First-principles data

DFT (PBEsol) predicts that Cu2NiAsS4 (I-42m) has an E_form of -0.25 eV per atom.
SCAN+rVV10 predicts that BeZn3Te4 (P-43m) has an E_form of -0.43 eV per atom.
HSE06 hybrid DFT gives CaZn3Al (I4mm) (remark: doubtful: it includes the strain energy of another functional's geometry) an E_form of -0.19 eV per atom.
MACE-MPA-0+D3(BJ) (machine-learned potential) predicts that a sheet of Ga4Se3S (C2/m) (1 layer) has an E_form of -0.57 eV per atom.
PET-OMat-S (machine-learned potential) predicts that La3Au3AlGa5 (Cm) has an E_form of -0.65 eV per atom.
r2SCAN meta-GGA predicts that Ta3Mn3Co3AlGa2 (Imm2) has an E_form of -0.24 eV per atom.
PET-OMAD-S (machine-learned potential) predicts that Hf2Al (I4/mcm) has an E_form of -0.25 eV per atom.
DFT-LDA gives YVSe4 (I41/a) an E_form of -0.92 eV per atom.
optPBE-vdW gives Co2PtNi3 (Amm2) (remark: doubtful: it includes the strain energy of another functional's geometry) an E_form of 0.01 eV per atom.
rVV10 predicts that SiBiTe3 (P-31m) has an E_form of -0.16 eV per atom.
DFT (PBEsol) gives Y2Ni8InSnAl4 (C2/m) an E_form of -0.42 eV per atom.
DFT (PBEsol) gives Fe4Pt4Pd2Mn5Ni (P2/m) (remark: not the ground state) an E_form of -0.02 eV per atom.
PET-OMAD-S (machine-learned potential) predicts that ordered In0.75Al0.25P (R-3m) has an E_form of -0.09 eV per atom.
r2SCAN+D3(BJ) gives ordered MgSe0.8Te0.2 (I-4m2) (remark: doubtful: it includes the strain energy of another functional's geometry) an E_form of -1.36 eV per atom.
r2SCAN meta-GGA gives MgMnZn4Se6 (P-6) an E_form of -0.80 eV per atom.
DFT (PBEsol) gives Sc2CuC2 (C2/m) an E_form of -0.17 eV per atom.
HSE06 hybrid DFT predicts that MgLa4Cu (P4/mmm) (remark: doubtful: it includes the strain energy of another functional's geometry) has an E_form of -0.07 eV per atom.
OFR2 gives MoNi4 (I4/m) (remark: doubtful: it includes the strain energy of another functional's geometry) an E_form of -0.09 eV per atom.
BEEF-vdW gives Nb2Co3Al (P63/mmc) an E_form of -0.28 eV per atom.
HSE06 hybrid DFT gives LaScCu4 (P6/mmm) (remark: doubtful: it includes the strain energy of another functional's geometry) an E_form of -0.21 eV per atom.
WC predicts that PtCu2Al (F-43m) (remark: doubtful: it includes the strain energy of another functional's geometry) has an E_form of -0.44 eV per atom.
PET-OMat-S (machine-learned potential) predicts that NaCl-type neodymium monophosphide has an E_form of -1.56 eV per atom.
r2SCAN meta-GGA gives orthorhombic La2CoO4 (Cmce) an E_form of -3.00 eV per atom.
r2SCAN+SOC gives BaIr (P63/mmc) (remark: doubtful: it includes the strain energy of another functional's geometry) an E_form of -0.28 eV per atom.